Simulation summary

Calculations on the gas-phase DEA reaction HfCl3(OSiH3) + e⁻ → HfCl2(OSiH3)⁻ + Cl with r²SCAN-D4//ωB97X-D3(BJ) (remark: not checked against measurements) yield a thermochemical threshold energy at 0 K of 4.29 eV. With LAK on r²SCAN geometries, we obtain for a Ga atom (bonded to 4 O at 1.85 to 1.89 Å) in InGaZnO4 quenched into the amorphous state at 270 K ps⁻¹ (melt-quench model no. 6, without defects) (remark: such values missed their lab check; a learned potential made the glass) a quadrupole coupling C_Q of ⁷¹Ga of 21.4 MHz. Calculations on a single Co adatom on uncoated RuAl(110) with rev-vdW-DF2 (remark: the same calculation in r2SCAN+rVV10 missed its lab check on metal adatoms) yield an adsorption energy from the free atom (negative if bound) of -4.160 eV. Calculations on the etch step (*Si)3Si• + CHF3(g) → (*Si)3SiF + CHF2(g) (the dangling bond taking F from CHF3) on Si(111):F with one F per top Si (1.15 nm² supercell) with transition-state theory on rev-vdW-DF2//r²SCAN+rVV10 (remark: r2SCAN+rVV10 missed its lab check on barriers; semilocal DFT tends to lower or remove radicals' barriers) yield a log10 of the rate of crossing the barrier in s⁻¹ (from the gas at 1 Torr, per free site, 25 °C) of -6.4, a log10 of the rate of crossing the barrier in s⁻¹ (from the gas at 1 Torr, per free site, 250 °C) of -2.4, a log10 of the rate of crossing the barrier in s⁻¹ (from the gas at 1 Torr, per free site, 600 °C) of 0.0, a log10 of the rate constant of crossing the barrier in s⁻¹ (from the adsorbed state, 25 °C) of 1.5 and a log10 of the rate constant of crossing the barrier in s⁻¹ (from the adsorbed state, 250 °C) of 6.4. Calculations on Hf0.5Zr0.5O2 (Pca2₁) ((101) film, in-plane biaxial strain -3%, a single quasi-random Hf16Zr16O64 configuration) with r²SCAN+rVV10 yield an effective coordination number of Hf of 6.7, a mean bond length of Hf of 2.110 Å, an effective coordination number of Zr of 6.8, a mean bond length of Zr of 2.123 Å, an effective coordination number of O of 3.4 and a mean bond length of O of 2.116 Å. Calculations on the aqueous cleavage of the Al-O bond of Al(OH)2(H2O)-OSi(OH)3 (a cluster model of a silicate of Al) by water (helped by NH3) (3 more waters included explicitly, 1 mol dm⁻³ etchant, proceeds by hydrolysis) with B3LYP-D4/C-PCM (remark: this method missed its lab check; the metal has fewer neighbors than in many solids, so may react far more easily than its film; the metal may hold too few waters; ωB97M-V's barriers on metals are below measured ones; forms with a further bridge, which can be much lower, were left out) yield a Gibbs energy rise at 25 °C (between the two points that set ωB97M-V's barrier) of 87.6 kJ/mol. With ωB97M(2)//PBE0-D3(BJ), we obtain for the gas-phase reaction InEtCl2 → InEtCl + Cl (remark: not checked against measurements) a bond dissociation enthalpy at 298 K of 382.3 kJ/mol. With r2SCAN, we obtain for an O atom (bonded to 1 In and 3 Zn; 3.88 Å from the defect) at interstitial H (charge +1; as a hydroxyl; nearest metals Ga at 2.3 Å, Ga at 2.5 Å, Zn at 2.7 Å, Ga at 3.3 Å and In at 3.3 Å) in amorphous phase of In-Ga-Zn-O with 2:1:2 cation stoichiometry (remark: not checked against measurements; a learned potential made the glass; includes a lasting rearrangement of the glass; without the cell's charged background, about 0.2 eV higher per unit of positive charge; with the core hole its sign may differ) an initial-state O 1s binding-energy shift (relative to its element's mean in the defect-free film) of 0.43 eV and an initial-state O 1s binding-energy shift (relative to the same atom without the defect) of -0.04 eV. Calculations on the reaction C5H9O2* → C5H9O* + O* at a full inhibitor layer of pivalic acid (bound by tBuCOOH → C5H9O2* + ½ H2; 3.8 per nm²) on clean Ru(0001) (surface cell area 1.57 nm²) with transition-state theory on r²SCAN+rVV10 (remark: this method missed its lab check on layers' densities and losses; faster ways of decomposing weren't searched; the loss may only thin the layer; the product can fall back, so it assumes a further step that takes 1 s; the products may lie far above their lowest places) yield a log10 of the net rate per site in s⁻¹, ignoring competing reactions (150 °C) of -5.3, a log10 of the net rate per site in s⁻¹, ignoring competing reactions (250 °C) of -4.3, a log10 of the net rate per site in s⁻¹, ignoring competing reactions (350 °C) of -3.6 and a log10 of the net rate per site in s⁻¹, ignoring competing reactions (450 °C) of -3.1. With HISS, we obtain for Ga vacancy point defect near the junction of GaN(0001) and Al0.5Ga0.5N lattice-coherent with it in the plane (6.0 Å into Al0.5Ga0.5N from interface 2, N-face GaN (000-1) / Al0.5Ga0.5N, 4-fold N coordination) (remark: one site in one model; one charge is only metastable; the defect moves or rebonds away from this site; a broken-symmetry spin state; the same calculation in HSE06 missed its lab check) a transition level above valence band of GaN (+2/+1) of -0.10 eV. Calculations on the gas-phase dissociative ionization e⁻ + CNMe → NMe + C⁺ + 2 e⁻ (parent molecule: methyl isocyanide) with PBE0-D3(BJ)//ωB97X-D3(BJ) yield a thermochemical threshold energy at 0 K of 20.15 eV. Calculations on the reaction [C2H5S]* + Mo(CO)6 → [C2H5S]Mo(CO)5* + CO at a full inhibitor layer of ethanethiol (bound by EtSH → C2H5S* + ½ H2; 5.9 per nm²), less one molecule per cell, on clean Mo(110) (10 Pa gas pressure, 1.54 nm² cell) with transition-state theory on rev-vdW-DF2//r²SCAN+rVV10 (remark: not checked against measurements; from a constrained structure, not a true saddle; with estimated vibrations) yield a Arrhenius activation energy of the reaction from the adsorbed state (250 °C) of 1.03 eV, a log10 of the rate constant of the reaction from the adsorbed state in s⁻¹ (250 °C) of 0.5 and a log10 of the reaction probability per collision (250 °C) of -16.2. Calculations on an O atom (bonded to 2 Si at 1.61 to 1.64 Å with an angle of 125°; 2.3 Å into the amorphous SiO2 from the SiO2/ZrO2 interface nearest the channel's lower face) in a stack of ZrO2/SiO2/Si(001) with PBEsol ΔSCF on HSE06 geometries (remark: atoms' shifts narrowly missed their lab check; one small model of the interface) yield a core-level O 1s binding-energy shift (relative to the mean line inside the amorphous SiO2 on the channel's upper face) of -0.22 eV, an initial-state part of the O 1s shift (relative to the mean line inside the amorphous SiO2 on the channel's upper face) of -0.24 eV and a final-state (screening) part of the O 1s shift (relative to the mean line inside the amorphous SiO2 on the channel's upper face) of 0.02 eV. With PBE0-D3(BJ), we obtain for the gas-phase reaction Si(nPr)(NMe2)3 → Si(NMe2)3 + nPr a bond dissociation enthalpy at 298 K of 353.1 kJ/mol and a reaction entropy at 298 K and 1 bar of 217 J/(mol K). With HSE06, we obtain for N on O's site in monoclinic HfO2 (space group P21/c) (charge +2, spin 1/2, on the O site with 3 Hf at a mean 2.08 Å, about C1 symmetry, nucleus: O with 1 N at 1.39 Å and 3 Hf at 2.26 to 2.28 Å, 1.39 Å from the atom with the most spin) an isotropic ¹⁷O hyperfine coupling a of -12.8 MHz, an axial ¹⁷O hyperfine coupling b (A∥ = a + 2b) of -21.4 MHz, a quadrupole coupling eQVzz/h of ¹⁷O of -11.7 MHz, a field-gradient asymmetry η of 0.48, a net spin on the atom (in its Voronoi cell) of 0.113 electrons and a net s spin on the atom (in its PAW sphere) of 0.002 electrons. Calculations on the reaction Si-H* + BuSH → Si-SBu* + H2 (BuSH = butanethiol) on alpha-cristobalite SiO2(101) with 4.9 surface Si-H sites/nm² (surface cell area 1.63 nm²) with r²SCAN+rVV10 yield a H-H distance at the transition state (a bond that the reaction forms) of 1.14 Å, a S-Si distance at the transition state (a bond that the reaction forms) of 2.44 Å, a Si-H distance at the transition state (a bond that the reaction breaks) of 1.67 Å, a S-H distance at the transition state (a bond that the reaction breaks) of 1.52 Å, a lower bound on the transition state's imaginary frequency of 1038 cm-1 and a zero-point correction to the transition-state energy (relative to the separated reactants) of -0.05 eV.